First-principles data

formula; symmetry; method; remark; K0 [GPa]
tetragonal CaIr2Sn7; I4/mmm, #139; r2SCAN; -; 82
Ta2Ag9Ni; P4/mmm; r2SCAN; doubtful; 123